Calculated properties

## ordered SnS₁.₂₅Se₀.₇₅, nanosheet, +2.4% equibiaxial in-plane strain
PBEsol+D3 results
remark: doubtful
ionization potential: 6.4 eV

## AlGaP2S6, sheet
r2SCAN results
ionization potential: 5.3 eV

## TeI, nanosheet, -1.5% equibiaxial in-plane strain
WC results
ionization potential: 5.3 eV

## CrPCl, nanosheet
HSEsol results
remark: doubtful
ionization potential: 7.0 eV

## ZnSnO₂, nanosheet
PBEsol results
remark: doubtful
ionization potential: 4.1 eV

## GaSe, nanosheet, uniaxial Δa/a0 = -1%, with a the shortest lattice vector
HSE06@PBE results
ionization potential: 6.3 eV

## Bi₂STe₂, nanosheet
PBE+D3 results
remark: doubtful
ionization potential: 6.2 eV

## GeS, nanosheet
PBEsol results
remark: doubtful: it relaxed to a cell whose proportions differ from the given one's by over 8%
ionization potential: 4.6 eV